Calculated properties

1. CdIn4As4Se(11-20) surface (R3m): r²SCAN+rVV10 surface energy γ 0.65 J/m2
2. Ba8Hf3Ta4O24 (I4/mmm), (100) surface: DFT-r2SCAN surface energy γ 1.28 J/m2
3. TaAgAl(001) surface (P4/nmm): DFT-r2SCAN surface energy γ 0.89 J/m2
4. K2Sr4Ti5O14Cl2 (Fmm2), (100) surface: r²SCAN+rVV10 surface energy γ 0.19 J/m2
5. K4Li3Tl2Ga3F18 (P-3m1), (0001) surface: DFT-r2SCAN (remark: may be polar) surface energy γ 0.75 J/m2
6. Gd3ScO6(221) surface (Cmc2_1): DFT-r2SCAN surface energy γ 1.14 J/m2
7. NaZr2N3(101) surface (I4/mmm): DFT-r2SCAN (remark: may be polar) surface energy γ 1.39 J/m2
8. BeSnAsP(010) surface (Cc): DFT-r2SCAN surface energy γ 0.89 J/m2
9. Ti5Si3N (P63/mcm), (0001) surface: DFT-r2SCAN surface energy γ 2.24 J/m2
10. Cr5B3(110) surface (I4/mcm), spin-unpolarized: DFT-r2SCAN surface energy γ 3.88 J/m2
11. BiAs2P7(011) surface (P2_1/c): DFT-r2SCAN surface energy γ 0.04 J/m2
12. YCu3Al4O12(310) surface (Im-3): DFT-r2SCAN (remark: may be polar) surface energy γ 1.99 J/m2
13. Nb2B3(170) surface (Cmcm): DFT-r2SCAN surface energy γ 2.67 J/m2
14. Mg3Pt5Ge(001) surface (P4/nmm): DFT-r2SCAN surface energy γ 1.19 J/m2
15. Tc3As7(211) surface (Im-3m): r²SCAN+rVV10 surface energy γ 1.04 J/m2
16. Re2C(20-21) surface (P6_3/mmc): DFT-r2SCAN surface energy γ 3.86 J/m2
17. Li8Sr(001) surface (I4/mmm): DFT-r2SCAN surface energy γ 0.39 J/m2
18. KAlSi(001) surface (P4/nmm): r²SCAN+rVV10 surface energy γ 0.18 J/m2
19. Th2Cr2C3 (C2/m), (40-1) surface, no spin: DFT-PBEsol surface energy γ 1.97 J/m2
20. FeNi2Zn(100) surface (I4/mmm): DFT-r2SCAN surface energy γ 2.22 J/m2
21. CaLaGe3 (Cmcm), (150) surface: DFT-PBEsol surface energy γ 0.74 J/m2
22. HgNb7S16 (P2/c), (10-2) surface: r²SCAN+rVV10 surface energy γ 0.33 J/m2
23. ZnAlAsTe(100) surface (P-42_1m): DFT-r2SCAN surface energy γ 0.63 J/m2
24. MnTa3O6 (P6322), (0001) surface: DFT-r2SCAN surface energy γ 0.89 J/m2
25. TaNi2Te3(10-1) surface (P2_1/m), spin-unpolarized: r²SCAN+rVV10 surface energy γ 0.19 J/m2
26. Er2Pt9Ga3(001) surface (C2/c): DFT-r2SCAN surface energy γ 1.54 J/m2
27. IrSiP(110) surface (Pmn2_1): DFT-r2SCAN surface energy γ 1.55 J/m2
28. VO2F (P4/n), (110) surface: r²SCAN+rVV10 surface energy γ 0.16 J/m2
29. CaHf2N3(01-12) surface (P-3m1): DFT-r2SCAN surface energy γ 1.36 J/m2
30. CoOs2Au2Al4(001) surface (I4mm): DFT-r2SCAN surface energy γ 1.12 J/m2
31. Ca3Zr5O13(104) surface (P-1): DFT-r2SCAN surface energy γ 0.97 J/m2
32. KBa3Zn3Al2Si18(211) surface (P23): DFT-r2SCAN surface energy γ 0.88 J/m2